formula	space group	case	theory	remark	result
pseudo-hollandite TlCr<sub>5</sub>Se<sub>8</sub>	-	neutral thallium self-interstitial, simulation box of 28 atoms	SCAN+rVV10	-	M<sub>tot</sub> per cell 31 μ_B; largest local magnetic moment (spin contribution) 3.224 μ_B
KCuH<sub>2</sub>	C2/m, monoclinic	neutral missing potassium atom, simulation box of 32 atoms	HSE06	-	theoretical maximum gap around the Fermi energy 2.082 eV; theoretical ε(lowest unoccupied) − ε(highest occupied) 0.000 eV
KCr3S5	C2/m	Mn substituting for Cr (site 1 of 4), 1 in 12	HSE06	not the ground state	theoretical maximum gap around the Fermi energy 1.132 eV; theoretical ε(lowest unoccupied) − ε(highest occupied) 1.132 eV; M<sub>tot</sub> per cell 37 μ_B; largest local magnetic moment (spin contribution) 4.023 μ_B
CaPd<sub>2</sub>Sn(1 0 0) slab	Pna2<sub>1</sub>, orthorhombic	11.2 Å thick film	LDA	-	density of electronic states g(E) within roughly 0.2 eV on either side of the Fermi level 0.565 states/eV per atom